formula	space group	theory	net magnetic moment [μB per atom]
AgMoSi2	Pmmn	r2SCAN	0.00